Computed values

Q: What does PBEsol ΔSCF on r²SCAN+rVV10 geometries give for a C atom (in a molecule with no bond to the surface; bonded to 3 H and O; one of 3 alike) of intact adsorbed SiMe(OMe)3 on α-cristobalite SiO2(101) with 4.9 single silanols per nm² (coverage 0.61 per nm²) (remark: its lab check passed, but had no case like this)?
A: The core-level C 1s binding energy (from the vacuum level of the adsorbate-free surface, calibrated to one measured line) is 292.47 eV.

Task: estimate the RPBE result for a single N adatom on Rh(100) (remark: not checked against measurements).
Answer: adsorption energy from the free atom (negative if bound) -5.175 eV

Task: estimate the DFT-r2SCAN result for an O atom (bonded to 3 Ga; 3.69 Å from the defect) at an O vacancy holding one H (charge -1; as H on metal; the missing O was bonded to 3 Ga; nearest metals Ga at 1.9 Å, Ga at 1.9 Å, Ga at 2.0 Å, Ga at 2.6 Å and Ga at 3.2 Å) in Ga$_2$O$_3$ (amorphous) (remark: such values missed their lab check; a learned potential made the glass; metals trap two of the electrons).
Answer: quadrupole coupling C_Q of ¹⁷O 4.86 MHz and field-gradient asymmetry η 0.78

Q: What does r²SCAN on HSE06 geometries give for a nearest-neighbor Ga$_\text{Hf}$–La$_\text{Zr}$ pair in HfZrO$_4$ (HZO) (space group Pc, monoclinic) (polar orthorhombic phase, Hf and Zr in alternate (001) planes, charge -1, spin 1/2, about C1 symmetry, nucleus: Zr with 7 O at 2.05 to 2.30 Å, 2.15 Å from the atom with the most spin) (remark: this charge is never the stable one; the isotropic part lacks core polarization; in a test radical the isotropic part was over 25% off the all-electron value)?
A: The axial ⁹¹Zr hyperfine coupling b (A∥ = a + 2b) is -0.38 MHz.

Q: What does DFT (LDA) give for a bilayer of GaSe-type Ga2SSe (Se-Ga-Ga-S from the bottom) on PtSe2 in AbC BaaB stacking (stacking order: bottom → top, anions: uppercase, in-plane lattices: strained to match) (remark: not checked against measurements)?
A: The energy relative to AbC AccA stacking is -3.68 meV per unit cell, the interlayer spacing between the facing atomic planes is 2.952 Å, the electrostatic potential step (vacuum above minus below) is -92.1 mV, the interlayer shear mode of rigid layers is 16.7 cm-1 and the interlayer breathing mode of rigid layers is 27.7 cm-1.

Q: What does DFT-HSE06 give for interstitial H in amorphous In-Hf-Zn-O with an In:Hf:Zn atomic ratio of 3:1:2 (mean value over the sites) (remark: a learned potential made the glass; not checked against measurements; leaves out levels buried in the valence band, so may be too shallow; some of its traps are shallow in r2SCAN, and may ionise in a larger cell)?
A: The filled Kohn-Sham defect level relative to the conduction band minimum (charge -1, as a hydroxyl beside two trapped electrons) is -1.11 eV.

Task: estimate the LAK on r²SCAN geometries result for an O atom (bonded to 3 In and 1 Zn at 2.10 to 2.24 Å) in amorphous In-Zn oxide (In:Zn = 1:1) (defect-free, quenched sample 6) (remark: such values missed their lab check; a learned potential made the glass).
Answer: quadrupole coupling C_Q of ¹⁷O 2.50 MHz

Task: estimate the HSE06 on r²SCAN geometries result for a Ga atom (bonded to 4 O; 3.39 Å from the defect) at an O vacancy (charge 0; the missing O was bonded to 2 Ga and 1 Zn; nearest metals Ga at 1.4 Å, Zn at 1.9 Å, Ga at 2.0 Å, Ga at 3.3 Å and Ga at 3.4 Å) in amorphous Ga-Zn oxide (Ga:Zn = 1:1) (remark: such values missed their lab check; a learned potential made the glass).
Answer: quadrupole coupling C_Q of ⁷¹Ga -12.6 MHz

Task: estimate the r²SCAN with semicore states result for a Ga atom (bonded to 4 O at 1.83 to 1.85 Å) in amorphous 3:1:1 indium-gallium-zinc oxide (quenched, defect-free, sample ID 5) (remark: such values missed their lab check; a learned potential made the glass).
Answer: quadrupole coupling C_Q of ⁷¹Ga -8.1 MHz

Q: What does r²SCAN+rVV10 give for the W(110)/wz-ZnO(0001)/W(110) heterostructure under short-circuit conditions (8 cation planes thick, bcc W strained to fit the film, single domain, planes counted from the interface that the polarization points away from) (remark: not checked against measurements; an interface reacted)?
A: The mean cation Bader charge in cation plane 1 is 0.85 e, the mean cation Bader charge in cation plane 2 is 1.25 e, the mean cation Bader charge in cation plane 3 is 1.26 e, the mean cation Bader charge in cation plane 4 is 1.26 e, the mean cation Bader charge in cation plane 5 is 1.26 e and the mean cation Bader charge in cation plane 6 is 1.26 e.

Q: What does PBEsol on r²SCAN geometries give for interstitial Ge in amorphous SiBCN containing 8% H (mean of per-cell minimum-energy sites) (remark: not checked against measurements; the glass is a bond-switching model; the guest binds to a flaw of the glass in some cells; this method may prefer other sites; a charge between them is left out, as it didn't stay on the guest)?
A: The transition level above valence band (+2/0) is 0.49 eV.

Task: estimate the TASK on r²SCAN geometries result for Si3Ge (P-4m2) with Sb on 0.521% of the Si sites (1.9×10²⁰ cm⁻³) (ordered alloy, periodic array of neutral dopants, site beside 2 Si and 2 Ge, at the undoped r2SCAN lattice, site symmetry mm2, no spin-orbit coupling) (remark: not checked against measurements).
Answer: calculated band gap of the undoped host 0.757 eV